Q: What does r2SCAN + spin-orbit coupling give for hole carriers in ilmenite-type ZnGeO3 (space group R-3, No. 148)?
A: The Seebeck coefficient α for a doping density of 1e+18/cm³ at 300 K is 797 uV/K, the Seebeck coefficient α for a doping density of 1e+19/cm³ at 300 K is 599 uV/K, the Seebeck coefficient α for a doping density of 1e+20/cm³ at 300 K is 402 uV/K and the Seebeck coefficient α for a doping density of 1e+21/cm³ at 300 K is 213 uV/K.

Q: What does r2SCAN + spin-orbit coupling give for conduction-band electrons in Ca4Ni3C5 (space group C2/m, No. 12) (remark: The undoped crystal's own electrons and holes change the coefficient by 10 μV/K or more up to 10²¹ per cm³ at 300 K, up to 10²¹ at 600 K and up to 10²¹ at 900 K, and the second set's often at heavier doping and lower temperature too. Those values hang on the overlap, and on giving electrons and holes the same relaxation time. r2SCAN can close a real gap. HSE06 gives these bands no gap)?
A: The Seebeck coefficient α for a doping density of 1e+18/cm³ at 300 K is -4 uV/K, the Seebeck coefficient α for a doping density of 1e+19/cm³ at 300 K is -4 uV/K, the Seebeck coefficient α for a doping density of 1e+20/cm³ at 300 K is -4 uV/K and the Seebeck coefficient α for a doping density of 1e+21/cm³ at 300 K is -6 uV/K.

Task: estimate the HSE06 + spin-orbit coupling result for conduction-band electrons in PbAlO(BO3) (space group Pnma, No. 62).
Answer: Seebeck coefficient α for a doping density of 1e+18/cm³ at 300 K -633 uV/K, Seebeck coefficient α for a doping density of 1e+19/cm³ at 300 K -435 uV/K, Seebeck coefficient α for a doping density of 1e+20/cm³ at 300 K -240 uV/K and Seebeck coefficient α for a doping density of 1e+21/cm³ at 300 K -70 uV/K

Q: What does r2SCAN + spin-orbit coupling give for conduction-band electrons in α-BaZrF6 (remark: The electrons are so heavy that they may hop rather than move in bands, which the calculation assumes)?
A: The Seebeck coefficient α for a doping density of 1e+18/cm³ at 300 K is -705 uV/K, the Seebeck coefficient α for a doping density of 1e+19/cm³ at 300 K is -507 uV/K, the Seebeck coefficient α for a doping density of 1e+20/cm³ at 300 K is -310 uV/K and the Seebeck coefficient α for a doping density of 1e+21/cm³ at 300 K is -125 uV/K.

Task: estimate the r2SCAN + spin-orbit coupling result for hole carriers in xenotime-type HoAsO4.
Answer: Seebeck coefficient α for a doping density of 1e+18/cm³ at 300 K 740 uV/K, Seebeck coefficient α for a doping density of 1e+19/cm³ at 300 K 542 uV/K, Seebeck coefficient α for a doping density of 1e+20/cm³ at 300 K 348 uV/K and Seebeck coefficient α for a doping density of 1e+21/cm³ at 300 K 175 uV/K

Task: estimate the HSE06 + spin-orbit coupling result for conduction-band electrons in RbAg3S2 (space group C2/m, No. 12).
Answer: Seebeck coefficient α for a doping density of 1e+18/cm³ at 300 K -326 uV/K, Seebeck coefficient α for a doping density of 1e+19/cm³ at 300 K -147 uV/K and Seebeck coefficient α for a doping density of 1e+20/cm³ at 300 K -43 uV/K

Task: estimate the r2SCAN + spin-orbit coupling result for conduction-band electrons in Mg5CdO6 (space group C2/m, No. 12).
Answer: Seebeck coefficient α for a doping density of 1e+18/cm³ at 300 K -356 uV/K, Seebeck coefficient α for a doping density of 1e+19/cm³ at 300 K -170 uV/K and Seebeck coefficient α for a doping density of 1e+20/cm³ at 300 K -49 uV/K

Task: estimate the r2SCAN + spin-orbit coupling result for hole carriers in BaMgBiF (space group P4/nmm, No. 129) (remark: The undoped crystal's own electrons and holes change the coefficient by 10 μV/K or more up to 10¹⁸ per cm³ at 900 K, and the second set's often at heavier doping and lower temperature too. Those values hang on the gap, and on giving electrons and holes the same relaxation time. r2SCAN usually makes a gap too narrow. HSE06 gives these bands a gap of 0.90 eV).
Answer: Seebeck coefficient α for a doping density of 1e+18/cm³ at 300 K 458 uV/K, Seebeck coefficient α for a doping density of 1e+19/cm³ at 300 K 260 uV/K, Seebeck coefficient α for a doping density of 1e+20/cm³ at 300 K 79 uV/K and Seebeck coefficient α for a doping density of 1e+21/cm³ at 300 K 40 uV/K

Task: estimate the HSE06 + spin-orbit coupling result for hole carriers in La4Te3S4 (space group C2/m, No. 12).
Answer: Seebeck coefficient α for a doping density of 1e+18/cm³ at 300 K 616 uV/K, Seebeck coefficient α for a doping density of 1e+19/cm³ at 300 K 418 uV/K, Seebeck coefficient α for a doping density of 1e+20/cm³ at 300 K 225 uV/K and Seebeck coefficient α for a doping density of 1e+21/cm³ at 300 K 57 uV/K

Q: What does HSE06 + spin-orbit coupling give for conduction-band electrons in Bi2Sn4Se7 (space group C2/m, No. 12)?
A: The Seebeck coefficient α for a doping density of 1e+18/cm³ at 300 K is -60 uV/K, the Seebeck coefficient α for a doping density of 1e+19/cm³ at 300 K is -73 uV/K, the Seebeck coefficient α for a doping density of 1e+20/cm³ at 300 K is -104 uV/K and the Seebeck coefficient α for a doping density of 1e+21/cm³ at 300 K is -9 uV/K.

Task: estimate the r2SCAN + spin-orbit coupling result for conduction-band electrons in BaAgVS4 (space group P21/m, No. 11) (remark: The undoped crystal's own electrons and holes change the coefficient by 10 μV/K or more up to 10¹⁸ per cm³ at 900 K, and the second set's often at heavier doping and lower temperature too. Those values hang on the gap, and on giving electrons and holes the same relaxation time. r2SCAN usually makes a gap too narrow. HSE06 gives these bands a gap of 1.83 eV).
Answer: Seebeck coefficient α for a doping density of 1e+18/cm³ at 300 K -570 uV/K, Seebeck coefficient α for a doping density of 1e+19/cm³ at 300 K -373 uV/K, Seebeck coefficient α for a doping density of 1e+20/cm³ at 300 K -190 uV/K and Seebeck coefficient α for a doping density of 1e+21/cm³ at 300 K -77 uV/K

Q: What does r2SCAN + spin-orbit coupling give for electrons in Sr2SeS (space group P4/mmm)?
A: The Seebeck coefficient α for a doping density of 1e+18/cm³ at 300 K is -493 uV/K, the Seebeck coefficient α for a doping density of 1e+19/cm³ at 300 K is -298 uV/K, the Seebeck coefficient α for a doping density of 1e+20/cm³ at 300 K is -123 uV/K and the Seebeck coefficient α for a doping density of 1e+21/cm³ at 300 K is -30 uV/K.

Task: estimate the r2SCAN + spin-orbit coupling result for hole carriers in BeCdSn2As4 (space group I-4, No. 82) (remark: The undoped crystal's own electrons and holes change the coefficient by 10 μV/K or more up to 10¹⁸ per cm³ at 600 K and up to 10¹⁹ at 900 K, and the second set's often at heavier doping and lower temperature too. Those values, of which some even have their sign reversed, hang on the gap, and on giving electrons and holes the same relaxation time. r2SCAN usually makes a gap too narrow. HSE06 gives these bands a gap of 0.77 eV).
Answer: Seebeck coefficient α for a doping density of 1e+18/cm³ at 300 K 363 uV/K, Seebeck coefficient α for a doping density of 1e+19/cm³ at 300 K 211 uV/K, Seebeck coefficient α for a doping density of 1e+20/cm³ at 300 K 100 uV/K and Seebeck coefficient α for a doping density of 1e+21/cm³ at 300 K 40 uV/K

Q: What does r2SCAN + spin-orbit coupling give for conduction-band electrons in KSn2(PO4)3 (space group R-3, No. 148)?
A: The Seebeck coefficient α for a doping density of 1e+18/cm³ at 300 K is -413 uV/K, the Seebeck coefficient α for a doping density of 1e+19/cm³ at 300 K is -222 uV/K and the Seebeck coefficient α for a doping density of 1e+20/cm³ at 300 K is -74 uV/K.

Q: What does r2SCAN + spin-orbit coupling give for conduction-band electrons in SrCaSn (space group Pnma, No. 62) (remark: The undoped crystal's own electrons and holes change the coefficient by 10 μV/K or more up to 10¹⁸ per cm³ at 600 K and up to 10¹⁹ at 900 K, and the second set's often at heavier doping and lower temperature too. Those values hang on the gap, and on giving electrons and holes the same relaxation time. r2SCAN usually makes a gap too narrow. HSE06 gives these bands a gap of 0.64 eV)?
A: The Seebeck coefficient α for a doping density of 1e+18/cm³ at 300 K is -366 uV/K, the Seebeck coefficient α for a doping density of 1e+19/cm³ at 300 K is -179 uV/K, the Seebeck coefficient α for a doping density of 1e+20/cm³ at 300 K is -76 uV/K and the Seebeck coefficient α for a doping density of 1e+21/cm³ at 300 K is -41 uV/K.

Task: estimate the hybrid DFT (HSE06) result for conduction-band electrons in TlNdS2 (space group R-3m, No. 166).
Answer: Seebeck coefficient α for a doping density of 1e+18/cm³ at 300 K -625 uV/K, Seebeck coefficient α for a doping density of 1e+19/cm³ at 300 K -428 uV/K, Seebeck coefficient α for a doping density of 1e+20/cm³ at 300 K -236 uV/K and Seebeck coefficient α for a doping density of 1e+21/cm³ at 300 K -79 uV/K

Q: What does r2SCAN + spin-orbit coupling give for conduction-band electrons in In2Se3 (space group Imm2, No. 44) (remark: The undoped crystal's own electrons and holes change the coefficient by 10 μV/K or more up to 10¹⁸ per cm³ at 900 K, and the second set's often at heavier doping and lower temperature too. Those values hang on the gap, and on giving electrons and holes the same relaxation time. r2SCAN usually makes a gap too narrow. HSE06 gives these bands a gap of 1.14 eV)?
A: The Seebeck coefficient α for a doping density of 1e+18/cm³ at 300 K is -244 uV/K, the Seebeck coefficient α for a doping density of 1e+19/cm³ at 300 K is -89 uV/K and the Seebeck coefficient α for a doping density of 1e+20/cm³ at 300 K is -25 uV/K.

Task: estimate the r2SCAN + spin-orbit coupling result for hole carriers in BiInTe3 (space group P21/m, No. 11) (remark: The undoped crystal's own electrons and holes change the coefficient by 10 μV/K or more up to 10¹⁹ per cm³ at 300 K, up to 10²⁰ at 600 K and up to 10²⁰ at 900 K, and the second set's often at heavier doping and lower temperature too. Those values, of which some even have their sign reversed, hang on the gap, and on giving electrons and holes the same relaxation time. r2SCAN usually makes a gap too narrow. HSE06 gives these bands a gap of 0.24 eV).
Answer: Seebeck coefficient α for a doping density of 1e+18/cm³ at 300 K -5 uV/K, Seebeck coefficient α for a doping density of 1e+19/cm³ at 300 K 305 uV/K, Seebeck coefficient α for a doping density of 1e+20/cm³ at 300 K 176 uV/K and Seebeck coefficient α for a doping density of 1e+21/cm³ at 300 K 50 uV/K

Task: estimate the HSE06 + spin-orbit coupling result for electrons in BiMgO3 (space group P21/c).
Answer: Seebeck coefficient α for a doping density of 1e+18/cm³ at 300 K -479 uV/K, Seebeck coefficient α for a doping density of 1e+19/cm³ at 300 K -284 uV/K, Seebeck coefficient α for a doping density of 1e+20/cm³ at 300 K -123 uV/K and Seebeck coefficient α for a doping density of 1e+21/cm³ at 300 K -73 uV/K

Task: estimate the HSE06 + spin-orbit coupling result for electrons in Cu2ZnGeSe2S2 (space group Pmn21).
Answer: Seebeck coefficient α for a doping density of 1e+18/cm³ at 300 K -270 uV/K, Seebeck coefficient α for a doping density of 1e+19/cm³ at 300 K -105 uV/K and Seebeck coefficient α for a doping density of 1e+20/cm³ at 300 K -60 uV/K

Task: estimate the HSE06 + spin-orbit coupling result for hole carriers in Ba3Bi2Te2S4 (space group R-3m, No. 166).
Answer: Seebeck coefficient α for a doping density of 1e+18/cm³ at 300 K 354 uV/K, Seebeck coefficient α for a doping density of 1e+19/cm³ at 300 K 163 uV/K and Seebeck coefficient α for a doping density of 1e+20/cm³ at 300 K 40 uV/K

Task: estimate the HSE06 + spin-orbit coupling result for conduction-band electrons in ordered Ba3As0.5P1.5 (space group R3, No. 146).
Answer: Seebeck coefficient α for a doping density of 1e+18/cm³ at 300 K -333 uV/K, Seebeck coefficient α for a doping density of 1e+19/cm³ at 300 K -152 uV/K and Seebeck coefficient α for a doping density of 1e+20/cm³ at 300 K -42 uV/K

Q: What does HSE06 + spin-orbit coupling give for conduction-band electrons in Ga2Al4O9 (space group P-3c1, No. 165)?
A: The Seebeck coefficient α for a doping density of 1e+18/cm³ at 300 K is -364 uV/K, the Seebeck coefficient α for a doping density of 1e+19/cm³ at 300 K is -178 uV/K and the Seebeck coefficient α for a doping density of 1e+20/cm³ at 300 K is -54 uV/K.

Task: estimate the r2SCAN + spin-orbit coupling result for conduction-band electrons in ordered ZnGe0.5Si0.5N2 (space group I-42m, No. 121).
Answer: Seebeck coefficient α for a doping density of 1e+18/cm³ at 300 K -324 uV/K, Seebeck coefficient α for a doping density of 1e+19/cm³ at 300 K -145 uV/K and Seebeck coefficient α for a doping density of 1e+20/cm³ at 300 K -39 uV/K